Simulation summary

Q: What does SevenNet-0 (machine-learned potential) give for tetragonal Mn6SnGeC2 in P4/mmm?
A: The formation energy is -0.12 eV per atom.

Task: estimate the TPSS result for Ag4Pd in Ccce (remark: doubtful: it includes the strain energy of another functional's geometry).
Answer: formation energy 0.30 eV per atom

Q: What does PBE give for cubic NbP in F-43m?
A: The formation energy is -0.09 eV per atom.

Task: estimate the PBE+U result for Rb2Li3CrO4 in Ibam.
Answer: formation energy -1.92 eV per atom

Task: estimate the PBEsol result for orthorhombic Au2AgSn in Amm2.
Answer: formation energy -0.08 eV per atom

Q: What does TPSS give for tetragonal BaPbTiSnO6 in P4_2/mmc (remark: doubtful: it includes the strain energy of another functional's geometry)?
A: The formation energy is -2.33 eV per atom.

Q: What does PBE+U give for tetragonal GdRh4In2Ge4 in I-42m?
A: The formation energy is -0.58 eV per atom.

Task: estimate the revPBE result for orthorhombic WTiO4 in Cmmm.
Answer: formation energy -2.38 eV per atom

Q: What does LAK give for tetragonal NaFeNb2O6 in P4/mmm (remark: doubtful: it includes the strain energy of another functional's geometry)?
A: The formation energy is -2.22 eV per atom.

Q: What does PBEsol give for trigonal Ga4Al2NAs5 in P3m1?
A: The formation energy is -0.22 eV per atom.

Q: What does PBEsol give for orthorhombic SnSiO4 in Cmmm?
A: The formation energy is -2.12 eV per atom.

Q: What does PBE+D3(BJ) give for tetragonal NaCuHgTe2 in P-4m2 (remark: doubtful: it includes the strain energy of another functional's geometry)?
A: The formation energy is -0.15 eV per atom.

Q: What does MACE-MPA-0 (machine-learned potential) give for monoclinic LuAlS3 in C2/m?
A: The formation energy is -1.49 eV per atom.

Q: What does LAK give for trigonal Hg6SSe5 in P3m1 (remark: doubtful: it includes the strain energy of another functional's geometry)?
A: The formation energy is -0.06 eV per atom.

Q: What does PBE give for tetragonal Hg5S3Te2 in I-4m2?
A: The formation energy is -0.12 eV per atom.

Q: What does SCAN give for Al2PAs in Pmn21?
A: The formation energy is -0.66 eV per atom.